Calculated properties

According to HSE06 hybrid DFT, MnBr2Cl (space group Ama2) (remark: doubtful: it includes the strain energy of another functional's geometry) has a ΔHf of -0.93 eV per atom.
According to HSE06 hybrid DFT, MnFeZn₄ (space group Immm, no. 71) (+2.25% shear strain between [100] and [001]) has a total magnetic moment per atom of 1.07 μB/atom.
At the r2SCAN+D3(BJ) level, CdSe (space group R-3m) shows a bulk modulus B0 of 29 GPa. As measured, CdSe (P63mc) has a bulk modulus of 53 GPa.
According to DFT (PBEsol), TaNb3Co4P4 (space group Pm) (at 9 GPa) has a calculated bandgap energy of 0.00 eV.